Simulation summary

Compound  Symmetry  Case  Method  Remark  Principal ²⁹Si hyperfine value (smallest in size) [MHz]  Principal ²⁹Si hyperfine value (middle in size) [MHz]  Principal ²⁹Si hyperfine value (largest in size) [MHz]
4H-SiC  -  Fe at an interstitial site (Feᵢ), 4H polytype, charge +1, spin 3/2, about C3v symmetry, nucleus: Si with 4 C at 1.86 to 1.94 Å and 1 Fe at 2.48 Å, 2.48 Å from the atom with the most spin, mean of 3 alike  DFT-HSE06  the isotropic part lacks core polarization  -3.31  -4.78  -6.07
diamond cubic Si  Fd-3m  As on Si's site next to interstitial C, charge 0, spin 1/2, about Cs symmetry, nucleus: Si with 4 Si at 2.35 to 2.36 Å, 5.38 Å from the atom with the most spin, mean of 2 alike  DFT-HSE06  sensitive to the k-mesh; the isotropic part lacks core polarization  -7.76  -8.05  -11.6
α-quartz SiO₂  -  C–Mg complex (C_Si–Mg_Si), charge -1, spin 1/2, about C1 symmetry, nucleus: Si with 4 O at 1.60 to 1.66 Å, 1.66 Å from the atom with the most spin  DFT-HSE06  the isotropic part lacks core polarization  36.9  38.5  39.9